{"compound": "Y2Cu2Ga", "space_group": "Cmmm", "method": "r²SCAN", "lattice constant a [Å]": 4.066, "lattice constant b [Å]": 13.52, "lattice constant c [Å]": 3.624, "density [g/cm³]": 6.245, "mean distance to the nearest neighbour [Å]": 2.682, "shortest distance between two atoms [Å]": 2.466}
{"compound": "InGa2P2As", "space_group": "Imm2", "method": "r²SCAN", "bulk modulus [GPa]": 75}
{"compound": "LaTlInBiSe4", "space_group": "P2/m", "method": "SOGGA11", "volume [Å³/atom]": 29.6}
{"compound": "Rb2PdF3Cl", "space_group": "Amm2", "system": "(110) surface, 8.9 Å film", "method": "HSE", "electron affinity [eV]": 2.40}
{"compound": "Sc2Pt5Zn(100)", "space_group": "Pbam", "system": "slab thickness = 5.6 Å", "method": "HSEsol", "work function [eV]": 3.93}
{"compound": "In3Al2AsSb4", "space_group": "C2", "system": "Bi substituting for Sb (site 3 of 4), 1 in 12", "method": "PET-MAD-S 1.6 (machine-learned potential)", "substitution energy [eV]": 0.54}
{"compound": "MgYAl4", "space_group": "Immm", "system": "(100) surface, 11.2 Å film", "method": "MS-B86bl", "remark": "doubtful: it includes the strain energy of another functional's geometry", "surface energy [J/m2]": 1.08}
{"compound": "RbLiTeCl6(11-20)", "space_group": "P312", "system": "slab thickness = 6.6 Å", "method": "optB88-vdW", "remark": "doubtful: it includes the strain energy of another functional's geometry", "surface energy [J/m2]": 0.34}
{"compound": "Ti3Pt", "space_group": "Pm-3n", "system": "yttrium substitutional on platinum, 1/8 substitution", "method": "r²SCAN", "density of states within about 0.4 eV of the Fermi level [states/eV per atom]": 1.115}
{"compound": "InBi", "space_group": "Pmmn", "system": "(010) surface, 14.1 Å film", "method": "HSE", "computed band gap [eV]": 0.00}
{"compound": "Y2Pt3CuGa4", "space_group": "P-4m2", "system": "neutral Cu-on-Pt antisite (5-fold site), 30-atom cell", "method": "r²SCAN", "mean outward shift of the defect site's first shell of neighbours [Å]": -0.079, "largest shift of a host atom [Å]": 0.087}
{"compound": "NaO (sodium peroxide)", "space_group": "P63/mmc", "system": "neutral copper interstitial, calculated in a cell of 32 atoms", "method": "r²SCAN", "largest shift of a host atom [Å]": 1.187}
{"compound": "KNa2VO4", "space_group": "I-42m", "method": "vdW-DF-cx", "remark": "doubtful: it includes the strain energy of another functional's geometry", "formation energy [eV/atom]": -2.35}
{"compound": "La6Rh2CoAu", "space_group": "R3", "system": "Pd substituting for Rh (next to 1 Au and 6 La), 1 in 8", "method": "PET-OMat-S (machine-learned potential)", "substitution energy [eV]": 0.10}
{"compound": "YAuAgIn", "system": "thin (110)-oriented layer, t ≈ 10 Å, outermost Ag atoms replaced with Cu", "method": "HSE", "computed band gap [eV]": 0.00}
{"compound": "FePdSb4", "space_group": "P21/c", "system": "(010) surface, 12.7 Å film", "method": "HSE", "computed band gap [eV]": 0.00}
{"compound": "Pt2Si (diplatinum silicide)", "space_group": "P31m", "system": "niobium substitutional on platinum (4-fold site), 1/18 substitution", "method": "PBEsol+DMFT", "largest lasting moment of a d shell in the paramagnet [μB]": 0.232, "largest instantaneous moment of a d shell [μB]": 1.725}
{"compound": "TiPdNiAu", "system": "(100) film, about 8 Å thick, with Cd for the outermost Au", "method": "OFR2", "work function [eV]": 4.26}
{"compound": "Co3Cu4", "space_group": "R-3m", "system": "nickel substitutional on cobalt (site 2 of 2), 16.7% Ni doping", "method": "optB88-vdW", "density of states within about 0.4 eV of the Fermi level [states/eV per atom]": 0.912, "spin polarisation near the Fermi level [%]": -52.00, "net spin moment of the cell [μB]": 7.491, "largest spin moment on one atom [μB]": 1.566}
{"compound": "Cs2ScCoBr6", "space_group": "P-3m1", "method": "GGA-PBEsol", "magnetic moment [μB/atom]": 0.20}
{"compound": "Cu2Al3", "space_group": "P-3m1", "system": "Ge substituting for Cu, 1 in 12", "method": "HSE", "density of states within about 0.4 eV of the Fermi level [states/eV per atom]": 0.225}
{"compound": "MnCu4In", "space_group": "P63mc", "system": "(10-10) surface, 4.2 Å film", "method": "HSE12", "magnetic moment [μB/atom]": 0.77}
{"compound": "Pt3Se4", "space_group": "I41/amd", "system": "Cu substituting for Pt (6-fold site), 1 in 12", "method": "HSE", "density of states within about 0.4 eV of the Fermi level [states/eV per atom]": 0.291}
{"compound": "chalcopyrite cadmium germanium phosphide", "system": "silicon substitutional on cadmium, 1/10 substitution", "method": "r²SCAN", "substitution energy [eV]": 2.17}